Simulation summary

- VW2CN2 in C2, at 15 GPa: r2SCAN+D3(BJ)-ATM electronic density of states near the Fermi level (within about 0.2 eV) 0.326 states/eV per atom